Experiment gives Ag2S (monoclinic, P21/c) a band gap of 1.0 eV. Ag2S (Pn-3m) was studied in TPSS, where its computed band gap equals 1.79 eV.
Within optB88-vdW, the (100) surface of LaIrGe3 (I4mm) (6.6 Å film) (remark: doubtful) is found to have a density of states within about 0.2 eV of the Fermi level of 0.356 states/eV per atom.
Within GGA-PBEsol, K8SnPbI12 (P2/m) is found to have a density of 4.039 g/cm³, a mean distance to the nearest neighbour of 3.338 Å, a lattice constant a of 9.865 Å, a lattice constant b of 4.494 Å, a lattice constant c of 20.05 Å and a β of the conventional cell of 90.11 °.
The neutral H interstitial in SiGe (P21) (Ge-rich environment, 32 atoms per supercell) was studied in SevenNet-l3i5 (machine-learned potential), where its formation energy equals 0.78 eV.
Pb2SnS2Se(11-20) surface (P3m1) (4.3 Å thick layer) was studied in LDA, where its electron affinity equals 3.58 eV.
FeTeS(100) surface (Pmn21) (9.0 Å thick layer) was studied in GGA-PBEsol (remark: doubtful), where its work function equals 4.89 eV.
CuSn4(110) surface (Ccce) (11.3 Å thick layer) was studied in GGA-PBEsol (remark: doubtful: it includes the strain energy of another functional's geometry), where its surface energy equals 0.66 J/m2.
A neutral Ta vacancy defect in HfTaNbC3 (Imm2) (30-atom supercell, elemental reference states) was studied in MS2 (remark: doubtful: it includes the strain energy of another functional's geometry), where its formation energy equals 5.66 eV.
A substitutional Ge impurity at the Al site in InGaAlN3 (P3m1) (on 1 of 4 sublattice sites) was studied in GGA-PBEsol, where its substitution energy equals 3.21 eV.
The (11-20) surface of CdZnSe2 (P3m1) (4.2 Å film) was studied in GGA-PBE, where its surface energy equals 0.19 J/m2.
Within GGA-PBEsol, a neutral O vacancy defect (site 3 of 6) in HfZr3O8 (Amm2) (supercell of 24 atoms) is found to have a largest shift of a host atom of 0.115 Å.
Within GGA-PBEsol, HfGeSn2O8 (I-4m2) is found to have a formation energy of -1.82 eV/atom.
The (0001) surface of hexagonal La2O3 (P-3m1) (6.0 Å film) was studied in PW91 (remark: doubtful: it includes the strain energy of another functional's geometry), where its surface energy equals 0.64 J/m2.
Within PET-MAD-S 1.6 (machine-learned potential), Pb5S3Se2(100) surface (Imm2) (8.6 Å thick layer) is found to have a surface energy of 0.28 J/m2.
K2CdSiSe4(100) surface (I-4) (3.8 Å thick layer) was studied in LDA, where its ionization energy equals 5.20 eV.
rhombohedral LaOF(0001) surface (13.4 Å thick layer) was studied in r²SCAN, where its mean distance to the nearest neighbour equals 2.455 Å, its distance between the film's outermost nuclei equals 11.48 Å and its shortest distance between two atoms equals 2.404 Å.
Rb3AgAu2C6N6 (P-1) was studied in revPBE, where its mean electron effective mass equals 0.96 m_e.
Within GGA-PBEsol, a neutral Sn vacancy (6-fold site) in Hf3Sn3N8 (R-3m) (28-atom cell, from the pure elements) is found to have a formation energy of 7.04 eV.
In the lab, MgSiO3 (enstatite, Pbca) shows a band gap of 8.8 eV (300 K, normal-incidence specular reflectance). MgSiO3 (C2/m) was studied in HSE06@PBE, where its computed smallest direct gap equals 6.586 eV.
Within MACE-MPA-0 (machine-learned potential), a substitutional Br impurity at the Te site (next to 3 W) in WTiTe4 (P-6m2) (on 1 of 16 sublattice sites) (remark: doubtful: it includes the strain energy of another functional's geometry) is found to have a substitution energy of 0.43 eV.
Within PBE0@PBE, neutral Se on the Te site (next to 2 Bi and 4 Sb) in a sheet of BiSbSe2Te (supercell of 20 atoms) is found to have an ionization energy of 6.07 eV.
A substitutional P impurity at the Si site (site 4 of 6) in Si6Ge5Sn (P3m1) (on 1 of 18 sublattice sites) was studied in GGA-PBE (remark: doubtful: it includes the strain energy of another functional's geometry), where its substitution energy equals -0.11 eV.
Within GGA-PBEsol, neutral Fe on the Ni site (next to 4 Ni, 4 Pd and 4 Pt) in FePtPd2Ni4 (P4mm) (supercell of 32 atoms) is found to have a density of states within about 0.4 eV of the Fermi level of 1.154 states/eV per atom, a spin polarisation near the Fermi level of -41.84 %, a net spin moment of the cell of 27.79 μB and a largest spin moment on one atom of 2.976 μB.
TiNbW2Al12 (Fmmm) was studied in r²SCAN+SOC, where its density of states within about 0.4 eV of the Fermi level equals 0.269 states/eV per atom.
Ga3Al2As2Sb3 (R3m) was studied in PET-MAD-S 1.6 (machine-learned potential), where its elastic constant C44 equals 31.28 GPa.
Within GGA-PBEsol, rock salt TiN(001) surface (Fm-3m) (4.2 Å thick layer) is found to have a surface energy of 1.57 J/m2.
Within GGA-PBEsol, MnSn2(101) surface (I4/mcm) (4.1 Å thick layer) is found to have a net magnetic moment of 0.96 μB/atom.
Within LDA, YInAl4N6 (Cm) is found to have a computed band gap of 2.29 eV.
Within GGA-PBE, a neutral Mo vacancy defect (site 1 of 2) in MoN (P63/mmc) (supercell of 32 atoms) is found to have a density of states within about 0.4 eV of the Fermi level of 0.410 states/eV per atom.
Mo (Im-3m) was studied in r²SCAN, where its density of states within about 0.2 eV of the Fermi level equals 0.565 states/eV per atom and its mean Fermi velocity equals 8.360 10⁵ m/s.
Within GGA-PBEsol, zinc blende GaBi(110) surface (4.5 Å thick layer) is found to have an electron affinity of 3.81 eV.
Experiment gives SiO2 (amorphous) an ionisation energy of 9.4 eV. Within PBE+D3, SiO2(010) surface (Pna21) (10.7 Å thick layer) is found to have an ionization energy of 8.13 eV.